First-principles data

| formula | system | theory | remark | change in adsorption energy from the clean surface (positive if weaker) [eV] |
|---|---|---|---|---|
| adsorbed CH3CH(CH3)OH on Ru(0001) (cyclopentadienyl precoverage 1.9 nm⁻²) | A = 1.59 nm² | r2SCAN+rVV10//rev-vdW-DF2 | the same calculation in rev-vdW-DF2 missed its lab check on clean surfaces; the clean surface's cell may differ in width | 0.24 |
| Al(C2H5)3 adsorbed on the mixed aluminum/iridium-terminated (110) face of IrAl already covered with 3.9 C2H5 species per square nanometer | A = 1.02 nm² | rev-vdW-DF2 | this method missed its lab check on clean surfaces; an adsorbed state may be short-lived; it may split as it lands; a bond is so stretched that an adsorbate may be little more than its pieces | 1.02 |
| O3 on O-precovered Ir(211) (9.1 O/nm²) | A = 1.09 nm² | r2SCAN+rVV10//rev-vdW-DF2 | the same calculation in rev-vdW-DF2 missed its lab check on clean surfaces; the layer rearranges into a higher form than its reference, and a lower one may exist; an adsorbed state may be short-lived; it may split as it lands; a stray imaginary mode, so a lower structure may lie near; the layer has a lower arrangement that the search missed; the search may have missed a lower arrangement of the layer | 2.31 |
| HCOOH adsorbed on Mo(110) precovered with 1.1 PhMe per nm² | A = 1.75 nm² | rev-vdW-DF2 | this method missed its lab check on clean surfaces; the clean surface's cell may differ in width | 0.00 |
| SiBr4 adsorbed on Si-terminated Mo3Si(110) with 11.8 × 10¹⁴ atoms/cm² of predeposited Si | A = 1.35 nm² | rev-vdW-DF2 | this method missed its lab check on clean surfaces; it binds differently on the clean surface | 0.07 |
| adsorbed SiH3Cl on the mixed Ru/Si-terminated (110) surface of CsCl-type RuSi with a precoverage of 13.4 O atoms per nm² | A = 0.97 nm² | r2SCAN+rVV10//rev-vdW-DF2 | the same calculation in rev-vdW-DF2 missed its lab check on clean surfaces; the surface itself rearranges; the layer rearranges into a lower form than its reference; it may split as it lands; an adsorbed state may be short-lived; the layer has a lower arrangement that the search missed; may include a further rebuilding of the surface; it binds differently on the clean surface | 1.52 |
| HI adsorbed on a PtSi(011) slab (axes b < a < c), Si-terminated and precovered with 6.3 I per nm² | A = 1.58 nm² | RPBE//rev-vdW-DF2 | the same calculation in rev-vdW-DF2 missed its lab check on clean surfaces; the surface itself rearranges; an adsorbed state may be short-lived | -0.07 |
| SiH3SiHSiH3 adsorbed on Si-terminated MnP-type RhSi(011) (axes b < a < c) precovered with 4.4 PF3 per nm² | A = 1.58 nm² | rev-vdW-DF2 | this method missed its lab check on clean surfaces; an adsorbed state may be short-lived; an adsorbate has partly split | 2.04 |
| Rh(Me-amd)(CO)2 adsorbed on Rh(111) precovered with 11.4 Al per nm² | 1.57 nm² cell, Me-amd: N,N'-dimethylacetamidinate | RPBE//rev-vdW-DF2 | the same calculation in rev-vdW-DF2 missed its lab check on clean surfaces; the surface itself rearranges; the layer rearranges into a higher form than its reference, and a lower one may exist; an adsorbed state may be short-lived; it may split as it lands; a ligand is bound by another atom than usual; the layer has a lower arrangement that the search missed; the search may have missed a lower arrangement of the layer; it binds differently on the clean surface | -0.80 |
| AlI3 adsorbed on Al/Sc-terminated Al3Sc(111) precovered with 7.7 Br per nm² | 1.16 nm² cell | RPBE//rev-vdW-DF2 | the same calculation in rev-vdW-DF2 missed its lab check on clean surfaces; it binds differently on the clean surface | 1.52 |
| SiHI2/(CH3)3CN-covered tetragonal MoSi2(112) (Si-terminated, 2.4 (CH3)3CN/nm²) | A = 1.65 nm² | optB88-vdW//rev-vdW-DF2 | the same calculation in rev-vdW-DF2 missed its lab check on clean surfaces; an adsorbed state may be short-lived; the clean surface's cell may differ in width | 0.44 |
| SiH3CH3 on Ni-terminated δ-Ni2Si(100) (b < a < c setting) with 13.4 Si nm⁻² preadsorbed | A = 1.05 nm² | optB88-vdW//rev-vdW-DF2 | the same calculation in rev-vdW-DF2 missed its lab check on clean surfaces; it may split as it lands; it binds differently on the clean surface | 1.21 |
| Ni(dmap)2 adsorbed on Al/Ni-terminated NiAl(110) precovered with 21.9 Ni per nm² | 1.64 nm² cell, dmap: 1-dimethylamino-2-propoxide | r2SCAN+rVV10//rev-vdW-DF2 | the same calculation in rev-vdW-DF2 missed its lab check on clean surfaces; may include the slab's own magnetism; it binds differently on the clean surface | -1.16 |
| AlCl3 on θ-CuAl2(001), Al-terminated, precovered with acac at 2.2 nm⁻² | 1.83 nm² cell, acac: acetylacetonate | rev-vdW-DF2 | this method missed its lab check on clean surfaces; the surface itself rearranges; the layer rearranges into a lower form than its reference; the clean surface's cell may differ in width | 0.01 |
| Rh(CH2CHCH)* on Al/Rh-terminated RhAl(110) precovered with 11.9 Al*/nm² | A = 1.01 nm² | rev-vdW-DF2 | this method missed its lab check on clean surfaces; it binds differently on the clean surface | -2.48 |
| CH2C(CH2)N* on Ni/Si-terminated NiSi(111) precovered with 2.6 Ni*/nm² | A = 1.16 nm² | optB88-vdW//rev-vdW-DF2 | the same calculation in rev-vdW-DF2 missed its lab check on clean surfaces; the surface itself rearranges | 0.83 |
| Co(CH2CHCH2)(CO)3 adsorbed on Si-terminated CoSi2(111) with 16.1 × 10¹⁴ atoms/cm² of predeposited Si | A = 1.49 nm² | RPBE//rev-vdW-DF2 | the same calculation in rev-vdW-DF2 missed its lab check on clean surfaces; it binds differently on the clean surface | -0.34 |
| SiH2I adsorbed on the Si-terminated NbSi2(10-12) surface pre-covered by 5.2 I nm⁻² | A = 1.53 nm² | optB88-vdW//rev-vdW-DF2 | the same calculation in rev-vdW-DF2 missed its lab check on clean surfaces; the surface itself rearranges; an adsorbed state may be short-lived; a bond is so stretched that an adsorbate may be little more than its pieces; the clean surface was searched harder than the layer | 0.37 |
| TaF5 adsorbed on the Si-terminated TaSi2(10-12) surface pre-covered by 13.8 H nm⁻² | A = 1.53 nm² | r2SCAN+rVV10//rev-vdW-DF2 | the same calculation in rev-vdW-DF2 missed its lab check on clean surfaces; it binds differently on the clean surface | 0.24 |
| TiCl4 on CH3CH(CH2)CH3-covered, Al-terminated Al3Ti(110) (CH3CH(CH2)CH3 coverage 3.6 nm⁻²) | A = 1.4 nm² | RPBE//rev-vdW-DF2 | the same calculation in rev-vdW-DF2 missed its lab check on clean surfaces; it binds differently on the clean surface | 1.38 |
| CoCp2 adsorbed on Co/Si-terminated CoSi(100) precovered with 6.4 Cl per nm² | A = 1.56 nm² | rev-vdW-DF2 | this method missed its lab check on clean surfaces; includes a transfer of charge that depends on the cell, and is probably overstated; it binds differently on the clean surface | -0.81 |
| SiF adsorbed on Si-terminated tetragonal WSi2(112) precovered with 4.8 Cl per nm² | 1.24 nm² cell | optB88-vdW//rev-vdW-DF2 | the same calculation in rev-vdW-DF2 missed its lab check on clean surfaces; the surface itself rearranges | -0.13 |